formula & space group & method & result \\
\hline
Hf$_{3}$Zr$_{3}$RhIn$_{2}$ & P-62m & isotropic Eliashberg theory in r2SCAN & superconducting temperature by isotropic Eliashberg theory 5.4 K \\
LaSnH & Cmcm & r2SCAN & volume 21 Å³/atom \\